DFT results

crystal & symmetry & system & method & p-projected spin magnetization within the atom's PAW sphere [electrons] \\
\hline
corundum (aluminum(III) oxide) & - & N-C pair (NO–CO), charge +2, spin 1/2, about C1 symmetry, nucleus: O with 4 Al at 1.84 to 1.96 Å, 2.64 Å from the atom with the most spin & DFT-HSE06 & 0.019 \\
β-trisilicon tetranitride & P6$_{3}$/m, no. 176 & B replacing Si (BSi), charge 0, spin 1/2, about Cs symmetry, nucleus: N with 3 Si at 1.74 to 1.75 Å, 2.81 Å from the atom with the most spin, mean of 2 alike & DFT-HSE06 & 0.062 \\
m-hafnium(IV) oxide & - & vacancy-Si pair (VHf–SiHf), charge -3, spin 1/2, about C1 symmetry, nucleus: O with 3 Hf at 2.05 to 2.15 Å, 2.56 Å from the atom with the most spin & DFT-HSE06 & 0.059 \\
α-quartz SiO2 & P3221 & C on Si's site next to F on O's site, charge 0, spin 1/2, about C1 symmetry, nucleus: O with 1 C at 1.34 Å and 1 Si at 1.60 Å, 1.34 Å from the atom with the most spin & DFT-HSE06 & 0.058 \\